DFT results

Compound & Space group & Functional & Energy of formation [eV/atom] \\
\hline
Ba$_2$Cu$_3$EuO$_6$ & P4/mmm & DFT-r2SCAN & -2.00 \\
LiMn$_2$O$_6$Ta & P312 & DFT-r2SCAN & -2.45 \\